Q: What does DFT-PBEsol give for a nanosheet of WTe2 (-0.5% in-plane biaxial strain)?
A: The electron affinity is 3.5 eV.

Task: estimate the DFT-PBEsol result for a nanosheet of SnZnSSe (remark: doubtful).
Answer: electron affinity 4.7 eV

Q: What does optB86b-vdW give for a nanosheet of Hf3S5Se?
A: The electron affinity is 5.2 eV.

Q: What does HSE03 give for a nanosheet of HfSn3S7Se (using the TiSn3S7Se cell parameters)?
A: The electron affinity is 5.7 eV.

Q: What does HSE06@PBE give for a sheet of WMoSe4?
A: The electron affinity is 3.4 eV.

Q: What does DFT-PBEsol give for a nanosheet of SnSO4 (+0.5% in-plane biaxial strain)?
A: The electron affinity is 3.6 eV.

Task: estimate the r2SCAN+rVV10 result for a sheet of Bi2ScIn3Sb2Te12 (+3% biaxial strain in its plane).
Answer: electron affinity 5.1 eV

Q: What does DFT-PBEsol give for a nanosheet of SnO?
A: The electron affinity is 2.5 eV.

Q: What does DFT-PBEsol give for a nanosheet of ordered SnS0.5Se0.5 (using the Ge2SSe cell parameters)?
A: The electron affinity is 3.2 eV.

Q: What does DFT-r2SCAN give for a nanosheet of MoSTe (+1% uniaxial strain along the shortest lattice vector) (remark: doubtful)?
A: The electron affinity is 5.0 eV.

Q: What does DFT-PBEsol give for a nanosheet of InTe?
A: The electron affinity is 3.8 eV.

Q: What does DFT-PBE give for a sheet of SnS?
A: The electron affinity is 3.2 eV.

Q: What does DFT-HSE06 give for a nanosheet of CrSBr (in-plane uniaxial ε = +2.4%, ⊥ shortest lattice translation, other dimensions kept constant)?
A: The electron affinity is 5.5 eV.

Task: estimate the DFT-PBEsol result for a sheet of Mo2SeS3 (+0.8% biaxial strain in its plane).
Answer: electron affinity 4.3 eV

Task: estimate the DFT-PBE result for a sheet of GeBiSbSe4 (remark: doubtful).
Answer: electron affinity 5.5 eV

Q: What does DFT-r2SCAN give for a nanosheet of Bi2S3?
A: The electron affinity is 5.2 eV.

Q: What does DFT-PBEsol give for a nanosheet of NiH2O2?
A: The electron affinity is 1.4 eV.

Task: estimate the DFT-PBEsol result for a nanosheet of WS2 (+1% in-plane biaxial strain).
Answer: electron affinity 4.0 eV

Q: What does DFT-HSE06 give for a nanosheet of GeS?
A: The electron affinity is 3.1 eV.

Q: What does DFT (LDA) give for a nanosheet of GeP (+0.75% in-plane biaxial strain)?
A: The electron affinity is 4.3 eV.

Q: What does DFT-HSE06 give for a sheet of MoS2 (-0.8% biaxial strain in its plane)?
A: The electron affinity is 3.9 eV.

Task: estimate the DFT-HSE06 result for a nanosheet of PTeAsSe2 (remark: doubtful: the step to a band edge, which was taken from another method's bands, may not hold here).
Answer: electron affinity 4.5 eV

Q: What does DFT-r2SCAN give for a nanosheet of PtSe2?
A: The electron affinity is 4.4 eV.

Task: estimate the DFT-r2SCAN result for a sheet of TiSnS4 (on the lattice of ZrSnS4).
Answer: electron affinity 6.4 eV

Q: What does DFT-HSE06 give for a nanosheet of ScSbTe3 (remark: doubtful)?
A: The electron affinity is 3.3 eV.

Task: estimate the WC result for a nanosheet of Ge2Bi2S5.
Answer: electron affinity 5.2 eV

Task: estimate the DFT-r2SCAN result for a nanosheet of ZrPtS2Se2 (remark: doubtful).
Answer: electron affinity 5.3 eV

Task: estimate the DFT-HSE06 result for a nanosheet of ordered In0.5Ga0.5Se (+1.5% in-plane biaxial strain) (remark: doubtful).
Answer: electron affinity 4.4 eV

Task: estimate the DFT-PBE result for a nanosheet of AlPS4.
Answer: electron affinity 4.1 eV

Task: estimate the DFT-PBEsol result for a nanosheet of NbOBrI (+1.5% in-plane biaxial strain).
Answer: electron affinity 4.3 eV

Q: What does HSEsol give for a nanosheet of BiSbSe3 (+2% in-plane biaxial strain)?
A: The electron affinity is 5.4 eV.

Q: What does DFT-PBEsol give for a nanosheet of HfS2?
A: The electron affinity is 5.3 eV.